Simulation summary

1. GaInTe, (11-20) film, about 8 Å thick, with yttrium in place of the outermost indium: DFT-PBEsol work function 4.07 eV
2. Sc3Hf4Zr4 in Immm, (001) surface, 17.4 Å film: r²SCAN+SOC work function 3.38 eV